Calculated properties

When tetrakis(ethylmethylamido)hafnium adsorbed on a full inhibitor layer of pyridine (bound by pyridine → pyridine*; 2.5 per nm²) on clean Ru(0001) (1.57 nm² cell) is calculated with transition-state theory on rev-vdW-DF2//r2SCAN+rVV10 (remark: not checked against measurements; with estimated vibrations), the log10 of the rate constant of molecular desorption in s⁻¹ (150 °C) is 11.6.
We ran transition-state theory on optB88-vdW//r2SCAN+rVV10 on dicarbonyl(cyclopentadienyl)(ethyl)ruthenium adsorbed on a full inhibitor layer of butanethiol (bound by BuSH → C4H9S* + ½ H2; 5.6 per nm²), less one molecule per cell, on clean TiN (100) facet (1.78 nm² cell) (remark: not checked against measurements; its electronic state is in doubt; the reference layer relaxed to a lower form; with estimated vibrations) and found that its log10 of the rate constant of molecular desorption in s⁻¹ (150 °C) is 11.6 and its log10 of the rate constant of molecular desorption in s⁻¹ (250 °C) is 12.8.
When (2,4-dimethylpentadienyl)(ethylcyclopentadienyl)ruthenium adsorbed on a full inhibitor layer of butanethiol (bound by BuSH → C4H9S* + ½ H2; 6.1 per nm²), less one molecule per cell, on clean Cu(111) (1.48 nm² cell) is calculated with transition-state theory on r2SCAN+rVV10 (remark: not checked against measurements; with estimated vibrations), the log10 of the rate constant of molecular desorption in s⁻¹ (150 °C) is 12.6.
We ran transition-state theory on HSE06-D3(BJ)//r2SCAN+rVV10 on bis(ethylbenzene)molybdenum adsorbed on SiO2(101) (α-cristobalite, 4.9 Si-H/nm²) (1.63 nm² cell) (remark: not checked against measurements) and found that its log10 of the rate constant of molecular desorption in s⁻¹ (150 °C) is 10.3, its log10 of the rate constant of molecular desorption in s⁻¹ (250 °C) is 11.8 and its log10 of the rate constant of molecular desorption in s⁻¹ (350 °C) is 12.8.
When trichloro(cyclopentadienyl)hafnium adsorbed on a full inhibitor layer of acetylacetone (enol) (bound by Hacac + OH* → C5H7O2* + H2O; 3.3 per nm²), less one molecule per cell, on amorphous HfO2 with 6.7 OH per nm² (1.19 nm² cell) is calculated with transition-state theory on optB88-vdW//r2SCAN+rVV10 (remark: not checked against measurements; one patch of a glass that a learned potential made; with estimated vibrations), the log10 of the rate constant of molecular desorption in s⁻¹ (150 °C) is 11.0 and the log10 of the rate constant of molecular desorption in s⁻¹ (250 °C) is 12.3.
When dimethylbis(methylcyclopentadienyl)hafnium adsorbed on a full inhibitor layer of acetic acid (bound by AcOH → C2H3O2* + ½ H2; 7.4 per nm²) on clean W(110) (1.48 nm² cell) is calculated with transition-state theory on optB88-vdW//r2SCAN+rVV10 (remark: not checked against measurements; its electronic state is in doubt; with estimated vibrations), the log10 of the rate constant of molecular desorption in s⁻¹ (150 °C) is 12.3.
We ran transition-state theory on optB88-vdW//r2SCAN+rVV10 on tris(tert-butoxy)(hydroxy)silane adsorbed on a full inhibitor layer of (dimethylamino)trimethylsilane (bound by SiMe3(NMe2) → SiC5H14N* + ½ H2; 2.0 per nm²) on clean Mo(110) (1.54 nm² cell) (remark: not checked against measurements; with estimated vibrations) and found that its log10 of the rate constant of molecular desorption in s⁻¹ (150 °C) is 9.2, its log10 of the rate constant of molecular desorption in s⁻¹ (250 °C) is 11.3 and its log10 of the rate constant of molecular desorption in s⁻¹ (350 °C) is 12.6.
When diethylzinc adsorbed on a full inhibitor layer of aniline (bound by aniline + OH* → C6H6N* + H2O; 4.5 per nm²) on amorphous Al2O3 surface with an OH density of 7.2 nm⁻² (1.11 nm² cell) is calculated with transition-state theory on r2SCAN+rVV10 (remark: not checked against measurements; one patch of a glass that a learned potential made; the slab has a lower form; with estimated vibrations), the log10 of the rate constant of molecular desorption in s⁻¹ (150 °C) is 12.4.
When H2O adsorbed on a full inhibitor layer of ethanol (bound by EtOH + OH* → C2H5O* + H2O; 3.4 per nm²) on amorphous MoO3 slab with a surface OH density of 4.1 per nm², modeling the native oxide on molybdenum (1.46 nm² cell) is calculated with transition-state theory on optB88-vdW//r2SCAN+rVV10 (remark: r2SCAN+rVV10 missed its lab check on layers' densities and losses; one patch of a glass that a learned potential made), the log10 of the rate constant of molecular desorption in s⁻¹ (150 °C) is 12.6.